Compound  Space group  Case  Functional  Remark  Result  expt.
ZrCoH₃ (zirconium cobalt hydride)  Cmcm  (100)-oriented surface, 3.5 Å thin film  DFT (PBE)  -  work function φ 3.59 eV  -
ordered Hf₀.₅Zr₀.₅Al₃  Cmcm  -  DFT (r2SCAN)  -  ρ 5.267 g/cm3; mean nearest-neighbor separation 2.817 Å; lattice parameter a 5.637 Å; unit-cell parameter b 17.13 Å; c-axis lattice parameter 5.638 Å; mean separation ⟨d⟩ between zirconium and its 12 closest neighbors 2.892 Å  -
Al3PAs2  I-4m2  (100) surface, 3.9 Å film  DFT (PBEsol)  doubtful: it includes the strain energy of another functional's geometry  surface formation energy 0.72 J/m²  -
ordered Ge₀.₂₅Si₀.₇₅O₂  C2  -  hybrid DFT (HSE06)  -  calculated widest gap in the density of states around E_F 6.575 eV; calculated HOMO-LUMO gap 6.575 eV  -
Al₃SbAs₂(112̄0) slab  P3m1  6.3 Å thin film  DFT (PBE)  -  surface formation energy 0.63 J/m²  -
chalcopyrite CuAlS2  I-42d  -  DFT (PBE)  -  lattice parameter a 5.330 Å; c-axis lattice parameter 10.55 Å; ρ 3.428 g/cm3; mean nearest-neighbor separation 2.290 Å; mean separation ⟨d⟩ between aluminum and its 4 closest neighbors 2.280 Å  a = 5.32, c = 10.43 Å (chalcopyrite, 298 K), density = 3.47 g/cm³ (chalcopyrite)
Na2VBiO6  R3  -  revPBE  -  maximum zone-centre phonon frequency ω_max of the modelled cell 687.0 cm-1  -
Sc4GaN5  C2/m  (110) surface, 8.9 Å film  DFT (PBE)  -  E_vac − E_CBM 2.62 eV  -
PtPdSi  C2/m  (010) surface, 5.9 Å film  DFT (PBEsol)  -  calculated energy gap 0.00 eV  -
monoclinic GaAlO3  C2/m  (001) surface, 11.1 Å film  DFT (PBE)  -  ionization potential 6.64 eV  -
Fe (iron)  I4/mmm  neutral V(Fe), 32 atoms per supercell, pure elements as reference  MEAM (force field)  -  energy of formation 1.92 eV  Fe (α, Im-3m): vacancy formation energy = 1.6 eV (paramagnetic)
Cd2Zn2SSe3  Pm  -  DFT (r2SCAN)  -  lattice parameter a 6.789 Å; unit-cell parameter b 4.114 Å; c-axis lattice parameter 7.130 Å  -